1. WTe₂ (tungsten(IV) telluride), freestanding sheet, isotropic in-plane strain of +3%: HSE06@PBE electron affinity χ 3.60 eV
2. InS (indium(II) sulfide), freestanding sheet: HSE06@PBE electron affinity χ 4.45 eV
3. AsBrZr, freestanding sheet, isotropic in-plane strain of +4%: hybrid DFT (HSE06) (remark: doubtful) electron affinity χ 4.33 eV
4. SnSSe, sheet, +0.75% uniaxial strain in its plane, at right angles to a shortest lattice vector: HSE06@PBE (remark: doubtful) electron affinity χ 5.27 eV
5. bismuth indium selenide BiInSe₃, freestanding sheet: PBE+SOC (remark: doubtful) electron affinity χ 5.28 eV
6. MoSe₂ (molybdenum(IV) selenide), freestanding sheet, isotropic in-plane strain of +1%: LAK electron affinity χ 4.23 eV
7. InSbSeTe₂, freestanding sheet, at the lattice parameters of BiSbSeTe₂: hybrid DFT (HSE06) electron affinity χ 4.92 eV
8. SnPtS3Se, sheet, +6% uniaxial strain along a shortest lattice vector, other dimensions held: DFT-PBE (remark: doubtful) electron affinity χ 5.07 eV
9. AsBiSeTe₂, freestanding sheet, at the lattice parameters of BiSbSeTe₂: DFT (LDA) electron affinity χ 5.13 eV
10. lead bismuth telluride PbBi₂Te₄, freestanding sheet: DFT (r2SCAN) electron affinity χ 4.32 eV
11. BrINbO, freestanding sheet, isotropic in-plane strain of +3%: DFT-PBE electron affinity χ 4.16 eV
12. zirconium tin platinum selenide ZrSn₂PtSe₈, freestanding sheet: DFT-PBEsol electron affinity χ 5.46 eV